{"formula": "clean (0001)-oriented α-Al2O3 slab", "case": "etch step CF4(g) → CF2 (on 1 O) + 2 F (each on 1 Al), with the surface's O-Al formed, and O-Al parted (CF4 breaking its C-F bond), 1.37 nm^2 surface supercell", "xc": "r2SCAN+rVV10", "fluorine-carbon distance in the transition-state geometry, for the bond that breaks [Å]": 2.37, "lower limit of the imaginary vibrational frequency at the transition state [cm-1]": 174}